Calculated properties

Ga5 Mg6 N1 [R-3c, no. 167]
functional: PBEsol
formation energy from the elements: -0.2 eV atom⁻¹

Bi1 In2 Se4 [Imma, no. 74]
functional: LDA
average DOS within approximately ±0.4 eV of the Fermi level: 0.254 states/eV per atom

Al1 Fe1 Ru1 Ta1 [F-43m, no. 216], (110) surface plane, 4.2 Å slab
functional: PET-OMat-S+D3(BJ) (machine-learned potential)
surface formation energy: 3.1 J/m^2

Ca4 N8 Ta1 Zr3 [R-3m, no. 166]
functional: PBEsol
average DOS within approximately ±0.4 eV of the Fermi level: 0.128 states/eV per atom

Cs2PbSn2Te4 [C2/m], (010) surface, 8.8 Å film
functional: PET-MAD-S 1.6 (machine-learned potential)
surface formation energy: 0.2 J/m^2

IrAlF6 [R-3], neutral Al vacancy, 32-atom cell
functional: LDA
net spin magnetisation per cell: 3 μB
highest spin magnetic moment among all atomic sites: 0.579 μB

Al1 Co3 Hf3 In2 Ir3 [Imm2, no. 44]
functional: HSE06
calculated Eg: 0.0 eV

Sc2ZrCoCu2Al3 [Amm2], (010) surface, 17.0 Å film
functional: r2SCAN
mean nearest-neighbor separation: 2.527 Å
slab thickness between the outermost nuclei: 15.62 Å
shortest interatomic distance: 2.382 Å

Cu1 Lu1 Se3 Sr1 [Cmcm, no. 63], S_Se (5-fold site), sublattice concentration 1/18
functional: AM05
remark: doubtful: it includes the strain energy of another functional's geometry
substitutional energy: -0.3 eV

S4 Se2 Zr3 [P-3m1, no. 164], Br_Se, sublattice concentration 1/14
functional: rev-vdW-DF2
remark: doubtful: it includes the strain energy of another functional's geometry
substitutional energy: -0.6 eV

Al2 As1 In1 P2 [Cm, no. 8], (010) surface plane, 4.0 Å slab
functional: HSE06
calculated Eg: 2.8 eV

C1 Si1 V3 [Cmcm, no. 63], (110) surface plane, 8.6 Å slab
functional: HISS
vacuum work function: 3.4 eV

potassium hexachloromanganate(IV) [Fm-3m, no. 225], S_Cl, sublattice concentration 1/24
functional: PBEsol
calculated ε(lowest unoccupied) − ε(highest occupied): 0.000 eV

Ga1 N2 P1 Zr4 [P-6m2, no. 187], neutral V_P, supercell size: 32 atoms
functional: r2SCAN
average outward relaxation of the first-neighbor shell around the defect: 0.015 Å
maximum change in position of a host atom: 0.107 Å

Mo1 Zn3 [P6_3/mmc, no. 194], (0001) surface plane, 15.5 Å slab
functional: SG4
remark: doubtful: it includes the strain energy of another functional's geometry
surface formation energy: 1.9 J/m^2

C3 Cr2 Hf2 [P-1, no. 2]
functional: PBEsol
cell length a: 3.076 Å
length of lattice vector b: 5.177 Å
length of lattice vector c: 5.546 Å

La4InGa2 [R-3m]
functional: r2SCAN
calculated Eg: 0.0 eV

Hf4 Mo1 Pd1 [P4/mmm, no. 123], Y_Hf (next to 9 Hf, 1 Mo and 4 Pd), sublattice concentration 1/16
functional: OFR2
remark: doubtful: it includes the strain energy of another functional's geometry
substitutional energy: 0.4 eV

Hf4Ti3C3N4 [R3m], B substituting for C (site 3 of 3), 16.7% B
functional: r2SCAN
cell length a: 3.170 Å
length of lattice vector c: 53.98 Å
mean distance between the dopant and its 6 nearest neighbours: 2.257 Å
atomic volume change ΔΩ/Ω0: 0.853 %

Fe5Co6Al, (001) film, about 12 Å thick ({110} on the underlying cubic axes), with Ir for the outermost Co
functional: r2SCAN
average DOS within approximately ±0.2 eV of the Fermi level: 0.367 states/eV per atom
degree of spin polarisation around EF: -3.65 %
highest spin magnetic moment among all atomic sites: 3.213 μB

manganese disulfide [R-3m, no. 166], two-dimensional structure, layer number N = 1
functional: rMS-RPBEl
vacuum work function: 5.4 eV

Mg1 Se4 Te1 Zn4 [Imm2, no. 44], (100) surface plane, 8.2 Å slab
functional: r2SCAN+D4
E_vac − E_VBM: 5.7 eV

Ag8 Sc1 [I4/mmm, no. 139], (110) surface plane, 18.3 Å slab
functional: r2SCAN
mean nearest-neighbor separation: 2.897 Å
slab thickness between the outermost nuclei: 16.55 Å
shortest interatomic distance: 2.854 Å

Ag1 Cu8 [R-3, no. 148], (10-11) surface plane, 11.3 Å slab
functional: SG4
average DOS within approximately ±0.2 eV of the Fermi level: 0.308 states/eV per atom